Compound & Symmetry & System & Theory & Result \\
\hline
ordered Hg$_{0.5}$Cd$_{0.5}$Te & Pnma, No. 62 & absolute temperature 300 K & r2SCAN+rVV10 & cubic anharmonicity of the forces at classical thermal amplitudes as a percentage of the harmonic term 27; Γ$_{4ph}$ as a percentage of Γ$_{total}$ for heat-carrying phonons 33; wave-like tunneling share of κ$_L$ in percent 26 \\
α-bismuth tetratitanate & - & absolute temperature 300 K & DFT-r2SCAN & cubic anharmonicity of the forces at classical thermal amplitudes as a percentage of the harmonic term 14; Γ$_{4ph}$ as a percentage of Γ$_{total}$ for heat-carrying phonons 10; wave-like tunneling share of κ$_L$ in percent 36 \\
Mg$_6$CdZnO$_8$ & P4/mmm, No. 123 & absolute temperature 300 K & DFT-r2SCAN & cubic anharmonicity of the forces at classical thermal amplitudes as a percentage of the harmonic term 14; Γ$_{4ph}$ as a percentage of Γ$_{total}$ for heat-carrying phonons 8 \\
PrVO4 & I41/amd & at 600 K & DFT-r2SCAN & cubic anharmonicity of the forces at classical thermal amplitudes as a percentage of the harmonic term 20; Γ$_{4ph}$ as a percentage of Γ$_{total}$ for heat-carrying phonons 14; wave-like tunneling share of κ$_L$ in percent 9 \\
TmPtSb & F$\bar{4}$3m, No. 216 & absolute temperature 300 K & DFT-r2SCAN & cubic anharmonicity of the forces at classical thermal amplitudes as a percentage of the harmonic term 16; Γ$_{4ph}$ as a percentage of Γ$_{total}$ for heat-carrying phonons 9; wave-like tunneling share of κ$_L$ in percent 1 \\
GaIrS$_3$ & P2$_1$/m, No. 11 & absolute temperature 300 K & r2SCAN+rVV10 & cubic anharmonicity of the forces at classical thermal amplitudes as a percentage of the harmonic term 15; Γ$_{4ph}$ as a percentage of Γ$_{total}$ for heat-carrying phonons 6; wave-like tunneling share of κ$_L$ in percent 1 \\
anti-PbCl2-type caesium sulfide & - & absolute temperature 300 K & r2SCAN+rVV10 & cubic anharmonicity of the forces at classical thermal amplitudes as a percentage of the harmonic term 27; Γ$_{4ph}$ as a percentage of Γ$_{total}$ for heat-carrying phonons 18; wave-like tunneling share of κ$_L$ in percent 23 \\
Ca$_6$Se$_5$S & C2/m, No. 12 & absolute temperature 600 K & r2SCAN+rVV10 & cubic anharmonicity of the forces at classical thermal amplitudes as a percentage of the harmonic term 25; Γ$_{4ph}$ as a percentage of Γ$_{total}$ for heat-carrying phonons 14 \\
Al$_4$CON$_2$ & I$\bar{4}$2m, No. 121 & absolute temperature 300 K & DFT-r2SCAN & cubic anharmonicity of the forces at classical thermal amplitudes as a percentage of the harmonic term 12; Γ$_{4ph}$ as a percentage of Γ$_{total}$ for heat-carrying phonons 4; wave-like tunneling share of κ$_L$ in percent 0.00 \\
Ba3Mn2V4O14F2 & C2/m & at 600 K & r2SCAN+U & cubic anharmonicity of the forces at classical thermal amplitudes as a percentage of the harmonic term 22; Γ$_{4ph}$ as a percentage of Γ$_{total}$ for heat-carrying phonons 23; wave-like tunneling share of κ$_L$ in percent 42 \\
Mg$_6$Sn$_2$Si & Immm, No. 71 & absolute temperature 600 K & DFT-r2SCAN & cubic anharmonicity of the forces at classical thermal amplitudes as a percentage of the harmonic term 29; Γ$_{4ph}$ as a percentage of Γ$_{total}$ for heat-carrying phonons 9; wave-like tunneling share of κ$_L$ in percent 10 \\
AgTeO$_4$ & P2$_1$/c, No. 14 & absolute temperature 600 K & DFT-r2SCAN & cubic anharmonicity of the forces at classical thermal amplitudes as a percentage of the harmonic term 21; Γ$_{4ph}$ as a percentage of Γ$_{total}$ for heat-carrying phonons 7; wave-like tunneling share of κ$_L$ in percent 6 \\
Hf2FeNiBi2 & I-42d & at 600 K & DFT-r2SCAN & cubic anharmonicity of the forces at classical thermal amplitudes as a percentage of the harmonic term 18; Γ$_{4ph}$ as a percentage of Γ$_{total}$ for heat-carrying phonons 8; wave-like tunneling share of κ$_L$ in percent 5 \\
Sr$_2$BN$_2$I & P2$_1$/m, No. 11 & absolute temperature 300 K & DFT-r2SCAN & cubic anharmonicity of the forces at classical thermal amplitudes as a percentage of the harmonic term 17; Γ$_{4ph}$ as a percentage of Γ$_{total}$ for heat-carrying phonons 16; wave-like tunneling share of κ$_L$ in percent 9 \\
orthorhombic calcium tin oxide & - & absolute temperature 300 K & DFT-r2SCAN & cubic anharmonicity of the forces at classical thermal amplitudes as a percentage of the harmonic term 15; Γ$_{4ph}$ as a percentage of Γ$_{total}$ for heat-carrying phonons 14; wave-like tunneling share of κ$_L$ in percent 8 \\
AgAsO2 & C2 & at 300 K & DFT-r2SCAN & cubic anharmonicity of the forces at classical thermal amplitudes as a percentage of the harmonic term 18; Γ$_{4ph}$ as a percentage of Γ$_{total}$ for heat-carrying phonons 22; wave-like tunneling share of κ$_L$ in percent 17 \\